DFT results

r²SCAN+rVV10 gives NbTaCTe₂ (P3m1, No. 156) an elastic constant (C11) of 219 GPa, an elastic constant (C12) of 42.9 GPa, an elastic constant (C13) of 17.9 GPa, an elastic constant (C33) of 66.8 GPa, an elastic constant (C44) of 24.4 GPa and an elastic constant (C14) of 0.6 GPa.
r2SCAN meta-GGA predicts that Ca2ZnAsN (P21/m) has an elastic constant (C11) of 121 GPa, an elastic constant (C12) of 43.3 GPa, an elastic constant (C13) of 37.8 GPa, an elastic constant (C22) of 166 GPa, an elastic constant (C23) of 26.0 GPa and an elastic constant (C33) of 102 GPa.